zirconium tungsten sulfide (ZrWS₅) [P4/n] | r2SCAN+rVV10 | magnetic moment: 0.0 μB per atom